[DFT-r2SCAN] GaAlAs2 (P-4m2) with C on 6.25% of the Al sites (6.8×10²⁰ cm⁻³), ordered alloy, periodic array of neutral dopants, at the undoped r2SCAN lattice, site symmetry -42m (remark: not checked against measurements): average bond length around C = 2.172 Å, shift of C away from its nominal lattice site = 0.00 Å, total magnetic moment per dopant = 0.87 μB, avg. NN bond length of the replaced host atom (undoped) = 2.454 Å